First-principles data

Fe2Pt3Al (Cmmm), (010) surface, 11.7 Å film
functional: HISS
work function: 4.7 eV

ScRbGeBr6 (#149), Cd(Sc) center, 1 in 6
functional: DFT (PBEsol)
net spin moment of the cell: 1 μB
largest spin moment on one atom: 0.068 μB

Nb2B3 (Cmcm), (001) surface, 7.8 Å film
functional: hybrid DFT (HSE06)
work function: 4.1 eV

RhRb3Cl2F4 (#12)
functional: hybrid DFT (HSE06)
mean distance from Cl to its nearest neighbour: 2.353 Å
mean distance from F to its nearest neighbour: 1.984 Å

Hf5Mo5Ge6 (hafnium molybdenum germanide) (#150), V(Hf)[0] center (15-fold site), 32-atom cell, from the pure elements
functional: hybrid DFT (HSE06)
remark: doubtful: it includes the strain energy of another functional's geometry
formation energy: 2.7 eV

TiIrO4 (Pmn21), neutral O vacancy (next to 2 Ir and 1 Ti), 48-atom cell, from the pure elements
functional: DFT (r2SCAN)
formation energy: 3.6 eV

Ge (germanium) (#139)
functional: PET-MAD-S 1.6 (machine-learned potential)
highest zone-centre vibration of the computed cell: 298.6 cm⁻¹

HfMn4P2 (P42/mnm), (100) surface, 10.1 Å film
functional: DFT (PBEsol)
remark: doubtful
work function: 4.4 eV

ScAgSe2 (P212121), (100) surface, 6.0 Å film
functional: DFT (r2SCAN)
electron affinity: 4.2 eV

MgHf4N5 (I4/m)
functional: DFT (r2SCAN)
lattice constant a: 7.112 Å
lattice constant c: 4.483 Å
density: 11.84 g/cm³
mean distance to the nearest neighbour: 2.229 Å
shortest distance between two atoms: 2.226 Å

ZnHfO3 (R3c)
functional: DFT (LDA)
remark: doubtful: it includes the strain energy of another functional's geometry
formation energy: -3.1 eV per atom

intermetallic La4CoBi2 (#139)
functional: SevenNet-l3i5 (machine-learned potential)
formation energy: -0.7 eV per atom

intermetallic PdZn7 (#225), Co(Pd) center, 1 in 4
functional: DFT (LDA)
remark: doubtful
density of states within about 0.4 eV of the Fermi level: 0.259 states/eV per atom

Co4AgAl5 (P4/mmm), (110) surface, 4.0 Å film
functional: DFT (LDA)
density of states within about 0.2 eV of the Fermi level: 1.199 states/eV per atom

intermetallic Ta3In (#223)
functional: SevenNet-0 (machine-learned potential)
volume: 19 Å³ per atom

intermetallic Ta3Nb2 (#139)
functional: DFT (PBEsol)
density of states within about 0.4 eV of the Fermi level: 1.358 states/eV per atom

Mo2WS5Te (#8), 2D sheet, 3 layers
functional: HSE06+D3(BJ)
remark: doubtful
electron affinity: 3.6 eV

SnZn2GeS6 (#146)
functional: PBEsol+D3
remark: doubtful: it includes the strain energy of another functional's geometry
energy of mixing from ZnGeS3 and ZnSnS3 in the R-3 structure: 4.200 meV/atom

intermetallic Y3FeAg, slab cut parallel to the (010) plane, about 8 Å thick (on the ordered crystal's own axes), with Au for the outermost Ag
functional: optPBE-vdW
density of states within about 0.2 eV of the Fermi level: 1.084 states/eV per atom
spin polarisation near the Fermi level: -5.04 %
largest spin moment on one atom: 0.161 μB

HfZrTi4N6 (hafnium zirconium titanium nitride) (#156), V(Zr)[0] center, 48-atom cell
functional: DFT (PBEsol)
density of states within about 0.4 eV of the Fermi level: 0.369 states/eV per atom

NiTa2F12 (nickel tantalum fluoride) (#2), 2D sheet, 2 layers
functional: hybrid DFT (HSE06)
ionization energy: 10.3 eV

ScSbSe2Te, S(Te) center (next to 3 Sb) in a sheet, 1 in 6
functional: HSE12s
calculated widest gap near the Fermi level: 1.424 eV
calculated gap between filled and empty levels: 1.424 eV

K2NaZnF6 (I4/m)
functional: vdW-DF-C09
density of states within about 0.4 eV of the Fermi level: 0.727 states/eV per atom

Sc6Se2S3 (#12), (010) surface plane, 5.5 Å film
functional: DFT (PBEsol)
work function: 3.5 eV